Computed values

Within DFT (LDA), a two-dimensional GeSe monolayer with the SnS-type lattice (ε_armchair = -2%, zigzag axis fixed, relaxed from a polar configuration) (remark: not checked against measurements) is found to have an armchair-direction 2D stress (positive in tension) of -0.85 N/m and a 2D normal stress along the zigzag axis (tension positive, compression negative) of -0.57 N/m.

a two-dimensional GeS monolayer with the SnS-type lattice (ε_armchair = -2%, zigzag axis fixed, relaxed from a polar configuration) was studied in DFT-PBEsol (remark: not checked against measurements), where its armchair-direction 2D stress (positive in tension) equals -0.58 N/m and its 2D normal stress along the zigzag axis (tension positive, compression negative) equals -0.60 N/m.

the SnS-type phase of monolayer SnS (ε_armchair = +2%, zigzag axis fixed, relaxed from a polar configuration) was studied in DFT (r2SCAN) (remark: not checked against measurements), where its armchair-direction 2D stress (positive in tension) equals 0.24 N/m and its 2D normal stress along the zigzag axis (tension positive, compression negative) equals 0.30 N/m.

Within DFT (r2SCAN), a two-dimensional SnSe monolayer with the SnS-type lattice (+1% in-plane biaxial strain, relaxed starting from a polar phase) (remark: not checked against measurements) is found to have an armchair-direction 2D stress (positive in tension) of 0.31 N/m and a 2D normal stress along the zigzag axis (tension positive, compression negative) of 0.53 N/m.